Simulation summary

K₂CoIO₆ (I4/mmm) by HSE → calculated smallest valence-to-conduction band separation at the same k-point 1.87 eV
LuAuS₂ (R3̄m) by HSE → calculated smallest valence-to-conduction band separation at the same k-point 3.53 eV